tetragonal Pd-Ag-Al compound PdAgAl2 (P4/mmm, tetragonal) by r²SCAN -> CIELAB lightness L* 80, CIE a* -1, CIE 1976 b* coordinate 0.00, colour coordinate C* (CIELAB) 1
tetragonal Ni4Ir2GaSi (nickel iridium gallium silicide) (P-4m2, tetragonal) by r²SCAN -> CIELAB lightness L* 82, CIE a* 0.00, CIE 1976 b* coordinate 2, colour coordinate C* (CIELAB) 2
cubic Zr-Pt-Bi compound Zr6PtBi (Pm-3, cubic) by r²SCAN -> CIELAB lightness L* 85, CIE a* 4, CIE 1976 b* coordinate 9, colour coordinate C* (CIELAB) 9
cubic Ta-Fe-Zn compound TaFe2Zn (Fm-3m, cubic) by r²SCAN -> CIELAB lightness L* 75, CIE a* 1, CIE 1976 b* coordinate 2, colour coordinate C* (CIELAB) 3